Calculated properties

We ran r2SCAN on SiSe2 in I-42d and found that its density ρ is 3.89 g/cm³, its E_compound − E_competing phases is 17 meV atom⁻¹ and its cohesive energy is 3.75 eV per atom. In the lab, SiSe2 (phase not stated) shows a density of 3.665 g/cm³ and a cohesive energy of 3.61 eV per atom (heats of formation).
When SrAl2Sb2O7 in R32 is calculated with HSE06, the calculated energy band gap is 4.38 eV.
We ran a photovoltaic cell's simulation (drift-diffusion, with HSE06's gap and AMSET on r²SCAN's bands) on ordered Mg₀.₂₅Hg₀.₂₅Zn₀.₅Te in I-4 (light: sun, lifetime: 1, gap: HSE06, bands: semilocal) and found that its solar cell efficiency is 18.9 %, its Voc under sunlight is 0.88 V, its Isc per watt of incident sunlight is 270 mA/W and its FF under sunlight is 79 %.
When HfO(NO₃)₂ (hafnium oxynitrate) in P2₁/m is calculated with r²SCAN+rVV10, the magnetization M is 0.00 μB/atom.